Crystal & Space group & System & Method & Result & observed \\
\hline
orthorhombic SrFeO$_2$ & #63 & - & hybrid DFT (HSE06) & calculated least direct gap 3.34 eV & - \\
La2MgNiO5 & P-6m2 & - & r2SCAN+U & calculated least direct gap 2.15 eV & - \\
Ge2WO5 & P-1 & - & DFT (r2SCAN) & calculated least direct gap 0.85 eV & - \\
hexagonal Hg$_3$Cd$_2$Te$_5$ & #186 & - & r2SCAN+rVV10 & calculated least direct gap 0.07 eV & - \\
tetragonal Cu$_2$CdO$_2$ & #141 & - & r2SCAN+U+rVV10 & calculated least direct gap 0.64 eV & - \\
rhombohedral Ag$_3$Fe$_3$Al$_2$O$_3$F$_{12}$ & #155 & - & hybrid DFT (HSE06) & calculated least direct gap 2.88 eV & - \\
orthorhombic YSbSe$_4$ & #62 & - & HSE06+D3 & calculated least direct gap 1.93 eV; density 5.87 g/cm³ & - \\
BiP2O6F & P21/c & - & r2SCAN+rVV10 & calculated least direct gap 5.38 eV & - \\
monoclinic InAl$_4$As$_5$ & #5 & - & r2SCAN+rVV10 & calculated least direct gap 1.82 eV & - \\
TiB4O8 & Pnma & - & hybrid DFT (HSE06) & calculated least direct gap 3.97 eV; density 3.43 g/cm³ & - \\
monoclinic SrGeO$_2$ & #9 & - & DFT (r2SCAN) & calculated least direct gap 2.99 eV & - \\
hexagonal beryllium carbide & #186 & - & r2SCANh & calculated least direct gap 3.74 eV; density 2.47 g/cm³; energy above competing phases 37 meV/atom & Be2C (Fm-3m): density 2.42 g/cm³ \\
trigonal barium iodate & #147 & - & hybrid DFT (HSE06) & calculated least direct gap 5.85 eV & - \\
rhombohedral sulfur & #148 & - & hybrid DFT (HSE06) & calculated least direct gap 2.71 eV & - \\
monoclinic Cu$_3$O$_4$ & #14 & - & r2SCAN+U+rVV10 & calculated least direct gap 0.44 eV & - \\
V3(PO4)2 & C2/m & - & r2SCAN+U & calculated least direct gap 3.23 eV & - \\
orthorhombic Ga$_5$P$_3$Se$_2$S & #25 & - & hybrid DFT (HSE06) & calculated least direct gap 2.41 eV & - \\
triclinic Na$_4$WO$_5$ & #2 & - & hybrid DFT (HSE06) & calculated least direct gap 5.06 eV; calculated band gap with spin-orbit coupling 4.98 eV & - \\
orthorhombic MgTa$_2$O$_4$ & #60 & no spin & DFT (r2SCAN) & calculated least direct gap 2.09 eV & - \\
monoclinic Nb$_2$MoO$_6$ & #11 & - & hybrid DFT (HSE06) & calculated least direct gap 0.99 eV; density 6.27 g/cm³ & - \\
Fe2ScSbS5 & C2/m & - & HSE06+D3 & calculated least direct gap 2.02 eV; density 4.35 g/cm³ & - \\
orthorhombic KSrCl$_3$ & #62 & no spin & r2SCAN+U & calculated least direct gap 6.06 eV & - \\
Fr2HgO2 & P42/mnm & - & hybrid DFT (HSE06) & calculated least direct gap 2.91 eV; calculated band gap with spin-orbit coupling 2.89 eV & - \\
monoclinic Zr$_3$W$_2$O$_{10}$ & #14 & - & hybrid DFT (HSE06) & calculated least direct gap 0.99 eV; density 7.37 g/cm³; energy above competing phases 50 meV/atom & - \\
In2VAsSe6 & Pc & - & r2SCAN+rVV10 & calculated least direct gap 0.37 eV & - \\
tetragonal tantalum borate & #141 & - & hybrid DFT (HSE06) & calculated least direct gap 5.30 eV; density 8.04 g/cm³; energy above competing phases -56 meV/atom & density 7.86 g/cm³ (behierite) \\
cubic Ca$_3$LaAlAs$_4$ & #218 & - & DFT (r2SCAN) & calculated least direct gap 1.05 eV & - \\
foordite (tin niobate) & - & - & hybrid DFT (HSE06) & calculated least direct gap 2.63 eV & - \\
orthorhombic MgPt$_3$O$_6$ & #65 & - & hybrid DFT (HSE06) & calculated least direct gap 1.38 eV & - \\
CoCO3F & P2/m & - & r2SCAN+U+rVV10 & calculated least direct gap 3.66 eV & - \\
Al2HfS5 & P63mc & - & r2SCAN+rVV10 & calculated least direct gap 1.90 eV & - \\
triclinic Co$_2$BPSe$_6$ & #2 & - & r2SCAN+rVV10 & calculated least direct gap 0.98 eV & - \\